r2SCAN with spin–orbit coupling gives Li4AlRuO6 (C2) a Ru orbital moment for magnetization along [0.30 −0.01 1] of -0.015 μB and a Ru orbital moment for magnetization along [0.28 1 0.05] of -0.009 μB.
r2SCAN predicts that Fe₄MnB₂P (I4/mcm) has a spectral width of the hyperbolic regime of 0.00 eV.
r2SCAN with HSE06 band edges gives V_Ni in Sc₂Ni₂O₇ (Fd-3m) an unpaired-electron count n_unp at a net charge of +4 of 2.
r2SCAN+rVV10 and r2SCAN gives ZrS₃ (Cmcm) a hole polaron effective mass of 2.4 m_0.
r2SCAN gives recoil-free γ-ray resonance absorption by iridium-193 in Ir₂NiSc (P4/mmm) an electric quadrupole splitting at the iridium nucleus of 1.77 mm/s, an EFG tensor eigenvalue V_zz for Ir of 10.1 ×10²¹ V/m² and a η_Q(Ir) of 0.92.
r2SCAN+U gives WMn₂Sr₃O₉ (C2/c) a Mn spin moment magnitude (with SOC) of 3.44 μB and a net spin magnetisation including spin-orbit coupling of 7.99 μB per formula unit.
r2SCAN gives recoil-free γ-ray resonance absorption by iridium-193 in Ir₂Rh₅Co₂ (C2/m) an electric quadrupole splitting at the iridium nucleus of 0.55 mm/s, an EFG tensor eigenvalue V_zz for Ir of 3.57 ×10²¹ V/m² and a η_Q(Ir) of 0.13.
r2SCAN with HSE06 band edges predicts that vanadium at the Mo position in Mo₁₀Ag₆O₃₃ (P-1) (2i, frac. coords. 0.18 -0.0 0.68, atomic μ fixed by the host's decomposition phases) (remark: further charges may be stable) has a defect formation energy ΔH_D,q (q = -1, E_F = E_V) of 2.23 eV.
r2SCAN gives Mn₂N (Cmcm) a magnetization M of 0.00 μB/atom.
r2SCAN+rVV10 gives PaMgKTe₃ (P2₁/m) a potassium 3p band centre (filled states only, valence band top at zero) of -15.16 eV, a protactinium 5f band centre (filled states only, valence band top at zero) of -0.87 eV, a tellurium 5s band centre (filled states only, valence band top at zero) of -11.52 eV and a tellurium 5p band centre (filled states only, valence band top at zero) of -3.08 eV.
r2SCAN with HSE06 band edges gives Pd_Ta in B-Ta₂O₅ (growth conditions most conducive to defect formation) a midgap formation energy of 2.14 eV.
r2SCAN+rVV10 with HSE06 band edges predicts that V_Mo in MoZnTeO₆ (P2₁2₁2) has a (+1/+2) double donor level above the valence band of 1.30 eV, a (+1/+2) double donor level below the conduction band of 2.83 eV, a (0/+1) donor level above the valence band of 1.48 eV, a (0/+1) donor level below the conduction band of 2.65 eV, a (-2/0) transition level above the valence band of 1.57 eV and a (-2/0) transition level below the conduction band of 2.56 eV.